{"compound": "Sr2La5Th5O18I3", "space_group": "Cmcm, orthorhombic", "method": "DFT (r2SCAN)", "formation energy from the elements [eV per atom]": -3.60}
{"compound": "RbInSe2 (rubidium indium diselenide)", "space_group": "C2/c, monoclinic", "method": "hybrid DFT (HSE06)", "calculated electronic band gap [eV]": 2.55}
{"compound": "PtCuAl4", "space_group": "P4/mmm", "system": "(100) surface", "method": "DFT (r2SCAN)", "E_surf [J m-2]": 1.50}
{"compound": "Na23AgSi12O36", "space_group": "P1", "method": "derived from HSE06, and from the study of self-trapping (r2SCAN, with the carrier's self-interaction removed), with any spin-orbit correction", "calculated bandgap with any SOC correction, minus the depth of the hole polaron level [eV]": 2.15}